Calculated properties

Within EAM (force field), WMoCuAl5 (P4/mmm) (+1.5% shear strain between [110] and [001]) is found to have an energy relative to the unstrained cell of 0.506 meV/atom and a shear stress of 0.671 GPa. Within PBEsol, tetragonal AsGa3N2 (I-4m2, no. 119) is found to have a density of 5.938 g/cm³, a mean distance to the nearest neighbour of 2.067 Å, a lattice constant a of 3.464 Å, a lattice constant c of 14.55 Å and a mean distance from the N site to its 4 nearest neighbours of 2.012 Å. BiSbO2Te2 (Cmmm) (at 4.5 GPa) was studied in PBE, where its volume equals 23 Å³ per atom. Within PBEsol, TiTa2NbC4 (R3m) is found to have a formation energy of -0.7 eV per atom. Measurements on BrCu (F-43m) find a hole mass of 1.4 m_e (weighted average). zincblende BrCu was studied in AM05, where its hole mass (harmonic mean over directions) equals 0.431 m_e. Within WC, orthorhombic Al2CaHfO6 (Imm2, no. 44) (external pressure of 3 GPa) is found to have a calculated band gap of 4.1 eV. A 2D sheet of GeSc2Se2Te2 was studied in r2SCAN (remark: doubtful), where its work function equals 5.2 eV. tetragonal ordered Ge0.9Si0.1 (I-4m2, no. 119) (strained +1.2% in shear between [001] and [100]) was studied in PBEsol, where its lowest optical phonon at the zone centre (negative if imaginary) equals 61.06 cm⁻¹. Within PBE, Cd4Hg2SSe5 (P3m1) is found to have a formation energy of -0.5 eV per atom. rhombohedral AlAs4Ga6N3 (R3m, no. 160) (+1% (0001) biaxial strain) was studied in PBE+D3(BJ), where its calculated band gap equals 0.0 eV. trigonal ordered Sn0.5Ge0.25Si0.25 (P3m1, no. 156) (external pressure of 3 GPa) was studied in PET-OMat-S (machine-learned potential), where its volume equals 27 Å³ per atom. monoclinic NbO8ScSr4 (C2/m, no. 12) (ε_[010] = -0.5%, uniaxial) was studied in PET-OMAD-S (machine-learned potential), where its volume equals 14 Å³ per atom. Ga2SbAs (Pmm2) (+2% biaxial strain in the (001) plane, other dimensions held) was studied in PBE, where its energy relative to the unstrained cell equals 7.126 meV/atom and its mean in-plane stress, positive in tension equals 2.165 GPa. Experiment gives SiTa3 (PTi3 type, P42/n) a density of 14.11 g/cm³. A15 SiTa3 (Pm-3n, no. 223) was studied in PBEsol, where its density equals 14.54 g/cm³, its mean distance to the nearest neighbour equals 2.611 Å, its lattice constant a equals 5.071 Å and its mean distance from the Ta site to its 14 nearest neighbours equals 2.947 Å. tetragonal CoTa2 (I4/mcm, no. 140) was studied in LAK, where its density of states within about 0.2 eV of the Fermi level equals 0.828 states/eV per atom. Within r2SCAN, orthorhombic O4SiTi (Pmn21, no. 31) is found to have a hole mass (harmonic mean over directions) of 1.680 m_e. Within r2SCAN, rhombohedral BGaP2 (R3m, no. 160) (remark: without LO-TO splitting) is found to have a highest zone-center phonon frequency of 728 cm⁻¹. orthorhombic ordered CdS0.5Se0.25Te0.25 (Pmm2, no. 25) (external pressure of 3 GPa) was studied in rev-vdW-DF2, where its volume equals 23 Å³ per atom. When unstrained GaLaO3 (perovskite, Pnma) is measured, the density is 7.208 g/cm³ (from unit-cell volume). Within PBEsol, orthorhombic GaLaO3 (Imma, no. 74) (+0.75% (010) biaxial strain) is found to have a lattice constant a of 5.507 Å, a lattice constant b of 7.681 Å, a lattice constant c of 5.572 Å, a density of 7.231 g/cm³, a mean distance to the nearest neighbour of 2.059 Å and a shortest distance from La to its first shell of neighbours of 2.382 Å. Within PBE+U, Eu2Ni2In (P4/mbm) is found to have a formation energy of -0.2 eV per atom. Within PBE, Sc3P2 (P4/m) (-1.5% biaxial strain in the (001) plane) is found to have a volume of 19 Å³ per atom. Within HSEsol, a 2D sheet of S2Sn (in-plane ε_xx = ε_yy = +4%) is found to have an electron affinity of 5.2 eV. Within LDA, Al2SbAs (P-4m2) is found to have a transverse speed of sound in a polycrystal of 2.941 km/s and an elastic Debye temperature of 330.5 K. orthorhombic Cu6STe5 (Pmm2, no. 25) was studied in r2SCAN, where its density of states within about 0.4 eV of the Fermi level equals 0.466 states/eV per atom.